| Crystal | Space group | System | Method | Remark | Result |
|---|---|---|---|---|---|
| monoclinic HfO$_{2}$ | P2$_{1}$/c, monoclinic | niobium–yttrium defect pair (Nb$_{\mathrm{Hf}}$–Y$_{\mathrm{Hf}}$), lowest-energy configuration for each charge state | HSE | the supercell may bias an open shell's anisotropy; not checked against measurements | change in defect formation energy at -1.5% volumetric strain under hydrostatic deformation, charge state +1, Fermi level at the VBM 49 meV; change in defect formation energy at +1.5% volumetric strain under hydrostatic deformation, charge state +1, Fermi level at the VBM -77 meV; E$_{form}$(ε$_{biax}$ = -2%) − E$_{form}$(ε$_{biax}$ = 0), (001) plane, q = +1, E$_{F}$ = E$_{V}$ 51 meV; E$_{form}$(ε$_{biax}$ = +2%) − E$_{form}$(ε$_{biax}$ = 0), (001) plane, q = +1, E$_{F}$ = E$_{V}$ -139 meV; ΔE$_{f}$ (q = +1, E$_{F}$ = E$_{VBM}$) at -1% strain under uniaxial stress along [100] 3 meV; ΔE$_{f}$ (q = +1, E$_{F}$ = E$_{VBM}$) at +1% strain under uniaxial stress along [100] -13 meV |
| 2H-AlN | - | hafnium–yttrium defect pair (Hf$_{\mathrm{Al}}$–Y$_{\mathrm{Al}}$), lowest-energy configuration for each charge state | HSE | not checked against measurements | change in defect formation energy at -1.5% volumetric strain under hydrostatic deformation, charge state -1, Fermi level at the VBM 454 meV; change in defect formation energy at +1.5% volumetric strain under hydrostatic deformation, charge state -1, Fermi level at the VBM -445 meV; E$_{form}$(ε$_{biax}$ = -2%) − E$_{form}$(ε$_{biax}$ = 0), (001) plane, q = -1, E$_{F}$ = E$_{V}$ 1312 meV; E$_{form}$(ε$_{biax}$ = +2%) − E$_{form}$(ε$_{biax}$ = 0), (001) plane, q = -1, E$_{F}$ = E$_{V}$ -1351 meV; strain-induced shift in formation energy for the lowest-energy defect orientation, uniaxial stress along [100], -1% strain, q = -1, E$_{F}$ = E$_{VBM}$ 236 meV; strain-induced shift in formation energy for the lowest-energy defect orientation, uniaxial stress along [100], +1% strain, q = -1, E$_{F}$ = E$_{VBM}$ -253 meV |